[r2SCAN+U] orthorhombic NiMoO(PO4)2 in #62: calculated E_g after Li filling = 1.94 eV